DFT results

crystal & functional & specific interfacial energy [J m⁻²] \\
\hline
PdGa$_{5}$–BAs(001) interface & r2SCAN & 0.36 \\
TiNi$_{2}$Ga–Ge(110) interface & r2SCAN & 0.59 \\
PdCu$_{3}$–Si(111) interface & r2SCAN & 0.47 \\
α-FeSi2 on GaN(000-1) & r2SCAN & 1.07 \\